1. IrPd (P-6m2): PET-OMat-S (machine-learned potential) energy of formation 0.15 eV/atom